Computed values

Crystal  System  Theory  Remark  Transition level above valence band (+3/+2) [eV]  Transition level below conduction band (+3/+2) [eV]
AlN  Va_N-Ga_Al complex, total magnetization (μB): 0 for q = +3, 1 for q = +2  HISS  this method missed its lab check  1.33  5.29